Simulation summary

TaMo10 (space group C2/m), neutral Ta-on-Mo antisite (site 3 of 5), 33-atom cell, Ta-rich / HSE (remark: doubtful: it includes the strain energy of another functional's geometry) / energy of formation -0.71 eV
half-Heusler TiFeTe, neutral Te on the Ti site (Te$_{\mathrm{Ti}}$), 48-atom cell, from the pure elements / GGA-PBEsol / energy of formation 3.21 eV